DFT results

Task: estimate the DFT-PBEsol result for monoclinic Ti2ZnAl3 (P2/m, #10).
Answer: calculated band gap 0.0 eV